KB6 (Pm-3m) | HSE06 hybrid DFT | average volume per atom 10.6 Å^3/atom
CsIF (I4/mmm) | PET-MAD-S 1.6 (machine-learned potential) | average volume per atom 34.4 Å^3/atom
Pt2Au (Fd-3m) | r2SCAN+SOC | average volume per atom 17.0 Å^3/atom
Sr2AuGa (R3m) | DFT (PBEsol) | average volume per atom 34.0 Å^3/atom